According to DFT-r2SCAN, Gd3CNH2 (space group No. 160) has a largest atomic moment of 6.95 μB, a magnetisation of 2.37 T, a size of the spin polarisation at Fermi level of 100 % and a lead of parallel spins over the best other order of 0.5 meV per magnetic atom.
At the r2SCAN+rVV10 level, ordered CaGeI0.5Cl2.5 (space group No. 164) shows a volume of 28.8 Å³/atom.